Simulation summary

formula  case  functional  remark  result
an isolated pair of neutral Li and Sr atoms  lowest electronic state found, head-on collision, by centre-of-mass energy  scalar-relativistic LDA  not checked against measurements  turning-point distance for a collision energy of 1000 eV 0.3019 angstrom; turning-point distance for a collision energy of 3000 eV 0.1743 angstrom
pair of neutral W and Pt atoms in vacuum  lowest state found, impact parameter b = 0, vs. Ecm  scalar-relativistic Hartree-Fock  not checked against measurements  turning-point distance for a collision energy of 300 eV 1.000 angstrom; turning-point distance for a collision energy of 1000 eV 0.769 angstrom; turning-point distance for a collision energy of 3000 eV 0.584 angstrom